Calculated properties

When Ti5NiBPbSi [Pm] is calculated with MACE-MPA-0 (machine-learned potential), the incompressibility is 134 GPa. We ran SevenNet-l3i5 (machine-learned potential) on ScTaRuFe [P4mm] and found that its incompressibility is 137 GPa. We ran r²SCAN+rVV10 on Y4Ni3PtSb4 [P-43m] and found that its incompressibility is 103 GPa. When HfZr3N4 [Pm-3m] is calculated with GGA-PBEsol, the incompressibility is 274 GPa. When VTaC2 [P4/mmm] is calculated with PET-OMat-S (machine-learned potential), the incompressibility is 299 GPa. We ran GGA-PBE on Mg₄S₃Te [Amm2] and found that its incompressibility is 48 GPa. We ran GGA-PBE on Na₃LiBrCl₃ [R3m] and found that its incompressibility is 18 GPa. When Co₃NiAl₄ [Im3̄m] is calculated with PET-OMat-S (machine-learned potential), the incompressibility is 169 GPa.